Simulation summary

1. monoclinic Au<sub>7</sub>AgIn<sub>2</sub>Sn<sub>2</sub> [C2/m], aluminum-on-tin substitution, 1 of 4 replaced: AM05 (remark: doubtful: it includes the strain energy of another functional's geometry) substitution energy 0.26 eV
2. BaSe3 [Cmcm], I substituting for Se (5-fold site), 1 in 24: HSE06 (remark: doubtful: it includes the strain energy of another functional's geometry) substitution energy 0.08 eV
3. Y2Fe3Al [P63/mmc], (10-10) surface, 13.4 Å film: HSE06 (remark: doubtful: it includes the strain energy of another functional's geometry) specific surface energy 0.97 J/m²
4. monoclinic Zr<sub>2</sub>TiSn<sub>2</sub>Se<sub>10</sub> [C2/m]: rVV10 average DOS within approximately ±0.4 eV of the Fermi level 0.231 states/eV per atom
5. rhombohedral cesium hexafluoroaurate(V) [R-3], (11-20) surface plane, 11.9 Å thick: HSE06 electron affinity (EA) 5.75 eV
6. LiAgHgSiSe4 [Pc]: PET-MAD-S 1.6 (machine-learned potential) atomic volume 25.0 Å^3/atom
7. rhombohedral Pt<sub>3</sub>Zn<sub>2</sub>(10-11) [R-3m], 7.3 Å thick: BEEF-vdW average DOS within approximately ±0.2 eV of the Fermi level 0.572 states/eV per atom
8. rhombohedral TaMo<sub>6</sub> [R-3]: PET-OMat-S (machine-learned potential) atomic volume 16.1 Å^3/atom
9. orthorhombic Ca<sub>4</sub>BiTe<sub>2</sub>Br [Cccm]: r2SCAN E<sub>form</sub> -1.73 eV atom⁻¹
10. tetragonal Ba<sub>3</sub>Mg<sub>2</sub>Zn [P4/mmm]: HSEsol average DOS within approximately ±0.4 eV of the Fermi level 0.779 states/eV per atom
11. Cu2Co2Cl6IBr [P1]: PBEsol ρ<sub>calc</sub> 3.510 g/cm^3, nearest-neighbor distance averaged over all atoms 2.227 Å, a-axis length 6.290 Å, b lattice parameter 6.444 Å, mean interatomic distance between iodine and its 2 nearest neighbouring atoms 2.514 Å, mean interatomic distance between bromine and its 2 nearest neighbouring atoms 2.349 Å
12. hexagonal Zr<sub>3</sub>In [P6<sub>3</sub>/mmc], neutral indium on the zirconium site (site 2 of 2), 32-atom supercell: r2SCAN average outward breathing displacement of the defect's nearest neighbours 0.001 Å, largest displacement of a host atom 0.127 Å